Computed values

Crystal & Symmetry & System & Functional & Remark & Substitutional energy [eV] \\
\hline
silver selenite & P2₁/c & Ga_Se, 1 in 8 & DFT (PBEsol) & - & -0.41 \\
ScPtNiSn & F4̄3m & Mn_Sc, 1 in 8 & DFT (r2SCAN) & doubtful: it includes the strain energy of another functional's geometry & 1.62 \\
cobalt sulfarsenide & P2₁3 & Sb_As, 1 in 8 & PET-MAD-S 1.6+D3(BJ) (machine-learned potential) & - & 0.69 \\
ordered GaP₀.₂₅As₀.₇₅ & Cm & Te_As (site 6 of 6), 1 in 12 & r2SCAN+SOC & doubtful: it includes the strain energy of another functional's geometry & 1.39 \\
TiNbW₄N₆ & Pmm2 & C_N (site 1 of 4), 1 in 12 & hybrid DFT (HSE06) & - & 0.09 \\
MgBeSe₂ & Cm & As_Se (next to 1 Be), 1 in 24 & DFT (r2SCAN) & - & 2.71 \\
Mg₂ScNbO₆ & R3 & P_O (site 1 of 2), 1 in 24 & DFT (r2SCAN) & - & 8.13 \\
SnSiGe2 & P-4m2 & C substituting for Ge (next to 4 Si), 1 in 16 & GAM & - & 2.97 \\
Sc₂FeCo₃ & R3̄m & Au_Fe, 1 in 4 & hybrid DFT (HSE06) & doubtful: it includes the strain energy of another functional's geometry & -0.22 \\
2H delafossite silver aluminate & - & Tl_Al, 1 in 8 & DFT (r2SCAN) & - & 8.49 \\
Mn2Al & I4/mmm & Co substituting for Mn, 1 in 18 & MACE-MPA-0 (machine-learned potential) & - & -0.03 \\
CaNb₂Ru₃ & P4/mmm & Zr_Nb, 1 in 8 & DFT (r2SCAN) & - & -0.72 \\
Mn₂Ta₂O₇ & C2/m & P_Ta, 1 in 6 & DFT (r2SCAN) & not the ground state & 1.90 \\
Ti₅Si & Cmmm & Mn_Ti (site 1 of 3), 1 in 30 & DFT-LDA & doubtful: it includes the strain energy of another functional's geometry & 0.21 \\
Zr₅NbCN₅ & P4/mmm & Sb_Nb, 1 in 4 & DFT (r2SCAN) & - & 5.50 \\
ordered Mg₀.₄Cd₀.₆S & R3̄m & Al_Cd (site 2 of 2), 1 in 9 & PET-MAD-S 1.6 (machine-learned potential) & - & -0.92 \\
wadsleyite (magnesium orthosilicate) & - & Bi_Mg (site 1 of 3), 1 in 8 & hybrid DFT (HSE06) & - & 8.23 \\
Y₅Hf₃As₈ & R3̄m & Sb_As (next to 3 Hf and 3 Y), 1 in 16 & MACE-MPA-0 (machine-learned potential) & - & 1.09 \\
rutile germanium dioxide & P4₂/mnm & Rh_Ge, 1 in 8 & DFT-LDA & doubtful: it includes the strain energy of another functional's geometry & 2.58 \\
Mn₂CoGe & F4̄3m & Re_Ge, 1 in 8 & DFT (r2SCAN) & doubtful & -0.44 \\
Sc₆GeSe₂S₃ & C2/m & Hf_Sc (site 2 of 2), 1 in 18 & DFT (PBEsol) & - & 1.21 \\
wurtzite-derived Mg₂PN₃ & - & Fe_P, 1 in 6 & hybrid DFT (HSE06) & doubtful: the run may have ended in a false, metastable or unconverged electronic or spin state & 5.03 \\
ordered Cd₀.₂₅Zn₀.₇₅Se₀.₂₅Te₀.₇₅ & R3m & In_Cd, 1 in 4 & DFT (r2SCAN) & - & 1.14 \\
V₃Te₂ & I4/mmm & S_Te, 1 in 10 & r2SCAN+D3(BJ) & - & -1.39 \\